## S substituting for Al at the Σ5 (310)[001] symmetric tilt grain boundary in θ-CuAl2, substituting on the most compressed Al site, one solute atom per 0.91 nm²
r²SCAN results
remark: not checked against measurements; the solute relaxes over 1 Å off that site
segregation energy from a substitutional site in bulk CuAl2 (negative if bound): 0.26 eV